Crystal & Space group & Case & Functional & Spin density integrated over the atom's Voronoi cell [electrons] \\
\hline
monoclinic HfO$_2$ & P2$_1$/c & Ta at the Hf position neighboring Sc at the Hf position, charge -1, spin 1/2, about C1 symmetry, nucleus: O with 1 Ta at 2.02 Å and 2 Hf at 2.07 to 2.12 Å, 2.02 Å from the atom with the most spin & r2SCAN on HSE06 geometries & 0.035 \\